Simulation summary

Within harmonic transition-state theory on optB88-vdW//rev-vdW-DF2, the reaction Ru(EtCp)(dmpd)* + O* → Ru(cyclo[C(CHCH3)CHCHCHCH])(dmpd)* + OH* on Ru(0001) precovered with 7.5 O per nm² (1.59 nm² cell, dmpd: 2,4-dimethylpentadienyl) (remark: the same calculation in rev-vdW-DF2 missed its lab check on clean surfaces' barriers; the barrier may be too high, as the path starts above the reactants' lowest state; may be too fast, as any rise to the separated fragments isn't counted) is found to have a log10(k<sub>f</sub>/s⁻¹) at 200 °C, per site at unit coverages of -1.0, a log10(k<sub>f</sub>/s⁻¹) at 300 °C, per site at unit coverages of 1.6 and a log10(k<sub>f</sub>/s⁻¹) at 400 °C, per site at unit coverages of 3.5.
Within LDA + Kubo-Greenwood on PBEsol geometries, nickel atoms randomly occupying aluminum lattice sites in Ni<sub>2</sub>Al<sub>3</sub> (#164) (mean over directions with stationary atoms, defect-to-lattice-site ratio 3.0:100, or 5% of the aluminum positions) (remark: not checked against measurements; over 15% unsure, as the sampled cells differ) is found to have a residual (zero-temperature) resistivity of 36.8 μΩ·cm and a concentration-normalised residual resistivity of the defects of 12 μΩ cm per % of sites.
the reaction BH2Cl* → BH2* + Cl* on Co(0001) was studied in optB88-vdW//rev-vdW-DF2 (remark: the same calculation in rev-vdW-DF2 missed its lab check), where its E<sub>TS</sub> − E<sub>IS</sub>, with the adsorbed reactant as initial state equals 0.23 eV and its E<sub>a</sub>,app (from the gas-phase reactant) equals -1.64 eV.
the hydroxylated bixbyite In<sub>2</sub>O<sub>3</sub>(111) surface with 3.4 bridging OH groups per nm² was studied in PBEsol ΔSCF on r2SCAN+rVV10 geometries, where its O 1s core ionization energy at an interior site around 4 Å deep (from the vacuum level, calibrated to one experimental peak) equals 534.06 eV.
An O atom (neighbours Ga at 1.86 Å (which has 3 O), Ga at 1.87 Å (4 O), Zn at 1.95 Å (5 O); 3.17 Å from the defect) at an O vacancy (charge +1; the missing O was bonded to 1 In, 1 Ga and 1 Zn; nearest metals Ga at 2.1 Å, In at 2.1 Å, Zn at 2.5 Å, Zn at 3.2 Å and Ga at 3.4 Å) in amorphous oxide with a metal composition of In:Ga:Zn = 1:3:6 was studied in r2SCAN (remark: a learned potential made the glass; this form is never the stable one in HSE06), where its s-orbital spin population in the atom's PAW sphere equals 0.006 electrons and its atomic p spin population (PAW sphere) equals 0.030 electrons.
The reaction Si-Si + NH3 → Si-NH2 + H-Si of one molecule with one Si-Si bond in amorphous H<sub>12</sub>Si<sub>108</sub> (a-Si:H, 10 at.% H) (at one 2.45 Å bond picked for a low product, with the attacked Si bonded to 1 H and 3 Si, and the leaving Si to 4 Si at angles of 109°, 119° and 122° to the bond) was studied in r2SCAN+rVV10 (remark: a learned potential made the glass; other bonds change too; some cells of the glass have a lower form; the energy may include a settling of the glass), where its ZPE correction to the energy of the reactant complex (relative to the isolated molecule and pristine glass) equals 0.10 eV.
One Cl2 molecule in low-density amorphous SiO<sub>2</sub> (deepest energy well in a single cell, centered 3.52 Å from the closest atom of the undisturbed matrix, with a closest contact of 2.91 Å between Cl and O) was studied in r2SCAN on r2SCAN+rVV10 geometries (remark: not checked against measurements; the glass is a bond-switching model), where its ΔE<sub>sol</sub> (free gas → dissolved state, negative if exothermic) equals -0.22 eV.
A vacancy of B in BN (F-43m) (charge 0, spin 3/2, about Td symmetry, nucleus: B with 4 N at 1.52 to 1.58 Å, 1.52 Å from the atom with the most spin, mean of 12 alike) was studied in DD-PBE0 on HSE06 geometries (remark: the sign means little, as η is near 1), where its ¹¹B quadrupolar coupling constant C<sub>Q</sub> equals -0.31 MHz.